## Mg2CdHgTeSe3 in P1
r2SCAN results
density ρ: 5.153 g cm⁻³
average nearest-neighbour interatomic distance: 2.623 angstrom
lattice constant a: 6.156 angstrom
unit-cell edge length b: 6.158 angstrom
c-axis length: 7.542 angstrom
mean Te–neighbor distance (4 nearest neighbors): 2.786 angstrom

## Ga3Al3PAs5 in R3
HSE06 results
density ρ: 4.292 g cm⁻³
average nearest-neighbour interatomic distance: 2.420 angstrom
lattice constant a: 6.889 angstrom
c-axis length: 19.64 angstrom
mean Al–neighbor distance (4 nearest neighbors): 2.442 angstrom

## In4CuLiAsPS4 in Pmn2_1
r2SCAN results
density ρ: 4.488 g cm⁻³
average nearest-neighbour interatomic distance: 2.442 angstrom
lattice constant a: 4.092 angstrom
unit-cell edge length b: 8.196 angstrom
c-axis length: 16.86 angstrom
mean As–neighbor distance (4 nearest neighbors): 2.588 angstrom

## Hg5CdSe6 in P31m
r2SCAN results
density ρ: 7.430 g cm⁻³
average nearest-neighbour interatomic distance: 2.672 angstrom
lattice constant a: 7.572 angstrom
c-axis length: 7.153 angstrom
mean Cd–neighbor distance (4 nearest neighbors): 2.663 angstrom
mean Hg–neighbor distance (4 nearest neighbors): 2.682 angstrom

## Ta3Te2Se4 in Cm
r2SCAN+D3(BJ) results
density ρ: 8.629 g cm⁻³
average nearest-neighbour interatomic distance: 2.597 angstrom
lattice constant a: 14.27 angstrom
unit-cell edge length b: 3.514 angstrom
c-axis length: 9.251 angstrom
cell angle beta (conventional cell): 112.5 °

## Pb4CdS2Te3 in Cm
r2SCAN results
density ρ: 7.488 g cm⁻³
average nearest-neighbour interatomic distance: 2.896 angstrom
lattice constant a: 14.98 angstrom
unit-cell edge length b: 4.340 angstrom
c-axis length: 10.64 angstrom
cell angle beta (conventional cell): 117.1 °

## Mg4Sc4CoNi in Cmmm
PBEsol results
density ρ: 3.346 g cm⁻³
average nearest-neighbour interatomic distance: 2.858 angstrom
lattice constant a: 4.457 angstrom
unit-cell edge length b: 19.72 angstrom
c-axis length: 4.458 angstrom
mean Co–neighbor distance (8 nearest neighbors): 2.680 angstrom

## ordered MnAsSe2.5S1.5 in P1
r2SCAN+rVV10 results
density ρ: 4.907 g cm⁻³
average nearest-neighbour interatomic distance: 2.406 angstrom
lattice constant a: 6.197 angstrom
unit-cell edge length b: 7.024 angstrom
c-axis length: 7.078 angstrom
mean Se–neighbor distance (3 nearest neighbors): 2.516 angstrom

## ordered CsI1.5Br0.5 in Cm
HSE06 results
density ρ: 3.543 g cm⁻³
average nearest-neighbour interatomic distance: 3.230 angstrom
lattice constant a: 9.754 angstrom
unit-cell edge length b: 7.166 angstrom
c-axis length: 9.748 angstrom
cell angle beta (conventional cell): 92.33 °

## LaCo2SiN in Cmcm
r2SCAN results
density ρ: 7.084 g cm⁻³
average nearest-neighbour interatomic distance: 2.120 angstrom
lattice constant a: 3.760 angstrom
unit-cell edge length b: 10.98 angstrom
c-axis length: 6.790 angstrom
mean Si–neighbor distance (6 nearest neighbors): 2.384 angstrom

## Y3Lu3Ru4Ni2 in I4/mmm
r2SCAN results
density ρ: 9.726 g cm⁻³
average nearest-neighbour interatomic distance: 2.873 angstrom
lattice constant a: 4.758 angstrom
c-axis length: 19.81 angstrom
mean Y–neighbor distance (8 nearest neighbors): 2.896 angstrom
mean Lu–neighbor distance (8 nearest neighbors): 2.896 angstrom

## LuLa7Si8O28 in P1
r2SCAN results
density ρ: 5.073 g cm⁻³
average nearest-neighbour interatomic distance: 1.755 angstrom
lattice constant a: 6.874 angstrom
unit-cell edge length b: 6.965 angstrom
c-axis length: 12.46 angstrom
mean Lu–neighbor distance (7 nearest neighbors): 2.403 angstrom